Calculated properties

r²SCAN+SOC predicts that a neutral W vacancy (site 3 of 3) in TaW7 in R-3m (32-atom cell, W-rich) (remark: doubtful: it includes the strain energy of another functional's geometry) has an energy of formation of 4.38 eV. DFT-PBEsol predicts that a neutral copper-on-aluminum antisite (Cu_{Al}) in tetragonal CuZn2Al in I4/mmm, No. 139 (relative to the pure elements, supercell of 36 atoms) has an energy of formation of -0.19 eV. DFT-HSE06 predicts that a neutral Se-on-As antisite in Ba4AsSe2 in P21/m (28-atom cell, from the pure elements) (remark: doubtful: it includes the strain energy of another functional's geometry) has an energy of formation of -0.88 eV. DFT-r2SCAN gives a neutral iron vacancy (V_{Fe}) (site 1 of 3) in orthorhombic Mn2Fe3Ga3 in Pmmm, No. 47 (relative to the pure elements, supercell of 32 atoms) an energy of formation of 1.40 eV. SevenNet-l3i5 (machine-learned potential) gives a neutral silicon vacancy (V_{Si}) (5-fold site) in tetragonal La2Ir4CuSi3 in P-4m2, No. 115 (relative to the pure elements, supercell of 30 atoms) an energy of formation of 3.22 eV. vdW-DF gives a neutral Zr vacancy in ZrNbZn6 in P4/mmm (32-atom cell, from the pure elements) (remark: doubtful: it includes the strain energy of another functional's geometry) an energy of formation of 2.42 eV. DFT-r2SCAN gives a neutral platinum vacancy (V_{Pt}) (site 2 of 4) in tetragonal Pt9In2Bi in P4/mmm, No. 123 (relative to the pure elements, supercell of 24 atoms) an energy of formation of 0.83 eV. DFT-HSE06 predicts that neutral nitrogen at an interstitial site (N_{i}) in orthorhombic La5Ru2Zn in Fmmm, No. 69 (relative to the pure elements, supercell of 32 atoms) (remark: doubtful: it includes the strain energy of another functional's geometry) has an energy of formation of -1.39 eV.